First-principles data

We ran HSE06 ΔSCF on r2SCAN+rVV10 geometries on a surface Hf atom (bonded to 6 O; 2.1 Å below the adsorbate-free surface's top heavy atom) beside reacted Ta(NtBu)(NEt2)3 (turned into C16H40N4Ta (with H from the slab, on O)) on hydroxylated monoclinic HfO2 (-111) facet with 2.3 terminal OH and 2.3 μ-OH groups per nm² (coverage 0.57 per nm²) (remark: its lab check passed, but had no case like this; other products may be lower; less sure, as electrons probably drifted into a level that the hole pulls down; less sure for a transition metal in a compound) and found that its Hf 4f7/2 binding energy shift relative to the substrate peak is 0.17 eV.